{"compound": "SrAuIn2Ge", "space_group": "I4mm", "system": "+0.5% uniaxial strain along [110]", "method": "r2SCAN+SOC", "electronic density of states near the Fermi level (within about 0.2 eV) [states/eV per atom]": 0.238, "strain energy Es [meV per atom]": 0.146, "uniaxial tensile stress (negative in compression) [GPa]": 0.385}